Compound & Space group & Case & Theory & Remark & Result \\
\hline
Al$_2$Ga$_2$P$_3$As & P3m1, #156 & at the lattice parameters of Ga$_2$Al$_2$P$_3$Sb & DFT (PBEsol) & - & lowest ω$_{opt}$(Γ) (< 0 if imaginary) 57.13 cm-1 \\
AlHf2Ti & P4/mmm & on the lattice of HgHf2Ti & MACE-MPA-0 (machine-learned potential) & - & lowest ω$_{opt}$(Γ) (< 0 if imaginary) 75.12 cm-1 \\
L10 FeNi & - & under uniaxial strain of -3% in the [100] direction & optPBE-vdW & - & lowest ω$_{opt}$(Γ) (< 0 if imaginary) 192.6 cm-1 \\
Sn$_2$Ge$_5$Si & P3m1, #156 & - & DFT (r2SCAN) & - & lowest ω$_{opt}$(Γ) (< 0 if imaginary) 44.04 cm-1 \\
Sn$_2$AlMgBa & I$\bar{4}$m2, #119 & shear strain of +0.75% between the [001] and [100] directions & DFT (r2SCAN) & - & lowest ω$_{opt}$(Γ) (< 0 if imaginary) 45.28 cm-1 \\
In3GaAlN5 & R3m & +1.5% biaxial strain in the (10-10) plane & PET-OMat-S (machine-learned potential) & - & lowest ω$_{opt}$(Γ) (< 0 if imaginary) 60.32 cm-1 \\
PdTa$_2$ & Fmmm, #69 & - & DFT (r2SCAN) & - & lowest ω$_{opt}$(Γ) (< 0 if imaginary) 85.66 cm-1 \\
Be$_2$SSe & P$\bar{4}$m2, #115 & at p = 3 GPa & SOGGA & - & lowest ω$_{opt}$(Γ) (< 0 if imaginary) 174.6 cm-1 \\
ZrHfAsP & R3m, #160 & - & DFT (PBEsol) & - & lowest ω$_{opt}$(Γ) (< 0 if imaginary) 144.1 cm-1 \\
Rh$_2$TaZr & P4/mmm, #123 & - & SevenNet-0 (machine-learned potential) & doubtful: it relaxed to a cell whose proportions differ from the given one's by over 8% & lowest ω$_{opt}$(Γ) (< 0 if imaginary) -35.67 cm-1 \\
BaGa2Se4 & I4/m & - & DFT (PBEsol) & - & lowest ω$_{opt}$(Γ) (< 0 if imaginary) -55.01 cm-1 \\
trirutile magnesium tantalate & - & under uniaxial strain of -0.8% in the [110] direction & DFT (r2SCAN) & - & lowest ω$_{opt}$(Γ) (< 0 if imaginary) 16.03 cm-1 \\
spinel nickel germanate & - & +2% biaxial strain parallel to (001), zero out-of-plane strain & rigid-ion Morse (force field) & - & lowest ω$_{opt}$(Γ) (< 0 if imaginary) 131.6 cm-1 \\
PbAg$_2$Te$_3$ & Imm2, #44 & - & PET-OMat-S (machine-learned potential) & - & lowest ω$_{opt}$(Γ) (< 0 if imaginary) 26.51 cm-1 \\
AlIn3N2PAs & P1 & -3% uniaxial strain along [001] & DFT (r2SCAN) & - & lowest ω$_{opt}$(Γ) (< 0 if imaginary) 82.01 cm-1 \\
Cd$_3$BaTe$_4$ & P4/mmm, #123 & - & DFT (PBEsol) & - & lowest ω$_{opt}$(Γ) (< 0 if imaginary) -54.12 cm-1 \\
VMoSe4 & P-6m2 & - & r2SCAN+rVV10 & - & lowest ω$_{opt}$(Γ) (< 0 if imaginary) 24.31 cm-1 \\
SnCoAg$_2$S$_4$ & I$\bar{4}$2m, #121 & - & PET-OMat-S (machine-learned potential) & not the ground state & lowest ω$_{opt}$(Γ) (< 0 if imaginary) 50.35 cm-1 \\
AuTi$_3$ & P4/mmm, #123 & +1% equibiaxial strain in (001) & DFT (r2SCAN) & - & lowest ω$_{opt}$(Γ) (< 0 if imaginary) 101.7 cm-1 \\
Co$_3$Fe$_2$Ge & P$\bar{3}$m1, #164 & under uniaxial strain of -1% in the [0001] direction & MACE-MPA-0 (machine-learned potential) & - & lowest ω$_{opt}$(Γ) (< 0 if imaginary) 141.9 cm-1 \\
1T-silicon ditelluride & - & +2.4% biaxial strain parallel to (0001), zero out-of-plane strain & r2SCAN+rVV10 & - & lowest ω$_{opt}$(Γ) (< 0 if imaginary) 75.78 cm-1 \\
SnThNa$_2$S$_4$ & P2/m, #10 & - & hybrid DFT (HSE06) & - & lowest ω$_{opt}$(Γ) (< 0 if imaginary) 41.40 cm-1 \\
Al$_3$GaBAs$_5$ & R3m, #160 & - & DFT (r2SCAN) & - & lowest ω$_{opt}$(Γ) (< 0 if imaginary) 52.03 cm-1 \\
LaNiSi2 & R-3m & on the lattice of SrNiSi2 & hybrid DFT (HSE06) & - & lowest ω$_{opt}$(Γ) (< 0 if imaginary) 118.4 cm-1 \\
Pb$_2$AgLiI$_6$ & R3, #146 & - & DFT (PBEsol) & - & lowest ω$_{opt}$(Γ) (< 0 if imaginary) 30.77 cm-1; mean electronic dielectric constant ε$_∞$ 6.489; static refractive index n(0) averaged over directions 2.547 \\
AlMn$_3$Cr$_2$ & P4/mmm, #123 & +1.5% equibiaxial strain in (001) & DFT (r2SCAN) & - & lowest ω$_{opt}$(Γ) (< 0 if imaginary) 99.85 cm-1 \\
Fe$_2$CdSiP & I4mm, #107 & - & DFT (r2SCAN) & - & lowest ω$_{opt}$(Γ) (< 0 if imaginary) 112.4 cm-1 \\
RuLa$_2$NaO$_6$ & C2/m, #12 & - & SevenNet-l3i5 (machine-learned potential) & not the ground state & lowest ω$_{opt}$(Γ) (< 0 if imaginary) 79.70 cm-1 \\
Lu$_2$BaAs$_2$ & I4/mmm, #139 & - & PET-MAD-S 1.6 (machine-learned potential) & - & lowest ω$_{opt}$(Γ) (< 0 if imaginary) 45.60 cm-1 \\
GaPtLaZn$_2$ & I4mm, #107 & - & PET-MAD-S 1.6 (machine-learned potential) & - & lowest ω$_{opt}$(Γ) (< 0 if imaginary) 51.27 cm-1 \\
CuNiTiSi$_2$ & I$\bar{4}$m2, #119 & - & SevenNet-0 (machine-learned potential) & - & lowest ω$_{opt}$(Γ) (< 0 if imaginary) 95.49 cm-1 \\
Al$_3$Ga$_2$P$_5$ & R3m, #160 & - & DFT (PBEsol) & - & lowest ω$_{opt}$(Γ) (< 0 if imaginary) 63.82 cm-1; mean electronic dielectric constant ε$_∞$ 9.187; static refractive index n(0) averaged over directions 3.031; birefringence (n$_e$ − n$_o$) -0.021 \\